When PrSmO₂Te in #129 is calculated with DFT (r2SCAN) (remark: 4f moments left out), the magnetic moment per atom is 0.00 μB per atom.
We ran DFT (r2SCAN) on Li₂Be₃Si in #166 and found that its magnetic moment per atom is 0.00 μB per atom.